PBE+D3(BJ) predicts that BrClIn2O2 (space group #25) ([100]–[001] shear strain: +2.25%) has a static dielectric constant of 8.0.
DFT-PBE predicts that ordered Mg0.5Cd0.5Se (space group #156) (remark: doubtful) has a static dielectric constant of 9.0.
DFT-PBE predicts that 4H-CSi (space group #186) (+1.2% isotropic strain within the (0001) plane) has a static dielectric constant of 10.7. Measurements on unstrained CSi (4H, P63mc) find a static permittivity of 10.2.
DFT-PBEsol gives ordered In0.4Al0.6P (space group #44) (remark: doubtful) a static dielectric constant of 11.8.